Calculations on AB-type thermal ALD of Rh on Rh(211) (A = Rh(C2H4)2Cp, B = H2O) (doses: 10 Pa for 2 s then 100 Pa for 10 s, with 5 s purges) with a mean-field microkinetic model on RPBE//rev-vdW-DF2 (worse than guessing on published processes) (remark: this model missed its lab check; every site acts as a step edge in the model; the precursor already loosens a ligand as it lands; the model has no sink for the precursor's carbon, so any that stays limits growth; no growth of Rh, with solid C favoured; that may be false, as this functional puts deposition too far uphill; not yet steady) yield a net number of Rh atoms deposited per unit area per cycle at 200 °C of 0.024 atoms/nm².